Calculated properties

| Crystal | Symmetry | Method | E_form [eV/atom] |
|---|---|---|---|
| Cd2TeSe | R3m | r2SCAN+rVV10 | -0.60 |
| RbSbO3 | Pn-3 | DFT-r2SCAN | -1.74 |
| Ti2GeO3 | Cmc21 | r2SCAN+U | -2.57 |
| Ag3GaSiO5 | Pna21 | DFT-r2SCAN | -1.46 |
| Zn3CoTe5 | P3 | r2SCAN+rVV10 | -0.37 |
| Au2Sc2SnS4 | C2/m | r2SCAN+rVV10 | -1.29 |
| LaPd6Si3 | P-6m2 | DFT-r2SCAN | -0.69 |
| TcClF3 | P63/m | r2SCAN+rVV10 | -2.03 |